A sheet of BiSbSeTe2 (R3m) (2 layers) was studied in DFT-LDA (remark: doubtful), where its electron affinity χ equals 4.78 eV.

the AlY2ScO6(11-20) surface (P-6m2, hexagonal) (5.3 Å film) was studied in HSEsol, where its electron affinity χ equals 1.56 eV.

Within GGA-PBE, the CdPbSSe(11-20) surface (R3m, rhombohedral) (8.3 Å film) is found to have an electron affinity χ of 3.51 eV.

Within HSE, the Sn2Pb3Se2Te3(0 1 0) surface (Imm2, orthorhombic) (9.4 Å film) is found to have an electron affinity χ of 3.60 eV.